## a-Al0.7Ta0.3O1.54N0.17/Si interface
r²SCAN results
remark: a learned potential made the glass; this method failed its lab check
dielectric layer mass density: 4.768 g cm⁻³
optical dielectric constant of the insulator: 3.264

## a-ScO0.91N0.39/GaN interface
r²SCAN results
remark: a learned potential made the glass
dielectric layer mass density: 3.646 g cm⁻³
optical dielectric constant of the insulator: 5.119

## a-Ti0.8P0.2O2.1/Ge interface
r²SCAN results
remark: a learned potential made the glass; this method failed its lab check
dielectric layer mass density: 2.777 g cm⁻³
optical dielectric constant of the insulator: 3.608

## a-Al0.9Sr0.1O1.45/4H-SiC interface
r²SCAN results
remark: a learned potential made the glass
dielectric layer mass density: 3.064 g cm⁻³
optical dielectric constant of the insulator: 2.660

## a-Ti0.8Sc0.2O1.63N0.18/Si3Ge interface
r²SCAN results
remark: a learned potential made the glass; this method failed its lab check
dielectric layer mass density: 3.468 g cm⁻³
optical dielectric constant of the insulator: 4.979

## a-Al0.9Y0.1O0.91N0.39/4H-SiC interface
r²SCAN results
remark: a learned potential made the glass
dielectric layer mass density: 3.311 g cm⁻³
optical dielectric constant of the insulator: 3.376

## a-TiO2/InP interface
r²SCAN results
remark: a learned potential made the glass; this method failed its lab check
dielectric layer mass density: 3.211 g cm⁻³
optical dielectric constant of the insulator: 4.547

## a-Sc2O3/Si interface
r²SCAN results
remark: a learned potential made the glass; this method failed its lab check
dielectric layer mass density: 3.718 g cm⁻³
optical dielectric constant of the insulator: 4.258

## amorphous Sc1O1.09N0.27 on GaN
r²SCAN results
remark: a learned potential made the glass
dielectric layer mass density: 3.675 g cm⁻³
optical dielectric constant of the insulator: 4.837

## a-Nb2Si2O9/GaN interface
r²SCAN results
remark: a learned potential made the glass
dielectric layer mass density: 3.014 g cm⁻³
optical dielectric constant of the insulator: 2.962

## a-CaO/single-layer MoS2 interface
r²SCAN results
remark: a learned potential made the glass; this method failed its lab check
dielectric layer mass density: 2.974 g cm⁻³
optical dielectric constant of the insulator: 3.377

## a-Al0.7Sc0.3O1.29N0.14/GaN interface
r²SCAN results
remark: a learned potential made the glass
dielectric layer mass density: 3.286 g cm⁻³
optical dielectric constant of the insulator: 3.414

## a-Al2O3/GaN interface
r²SCAN results
remark: a learned potential made the glass
dielectric layer mass density: 3.015 g cm⁻³
optical dielectric constant of the insulator: 2.713

## amorphous AlN on Ga2AsP
r²SCAN results
remark: a learned potential made the glass; this method failed its lab check
dielectric layer mass density: 2.978 g cm⁻³
optical dielectric constant of the insulator: 4.407

## a-Al0.8Si0.2O1.6/SiGe interface
r²SCAN results
remark: a learned potential made the glass; this method failed its lab check
dielectric layer mass density: 2.727 g cm⁻³
optical dielectric constant of the insulator: 2.516

## a-Ti0.8Zr0.2O2/Ge interface
r²SCAN results
remark: a learned potential made the glass; this method failed its lab check
dielectric layer mass density: 3.674 g cm⁻³
optical dielectric constant of the insulator: 4.590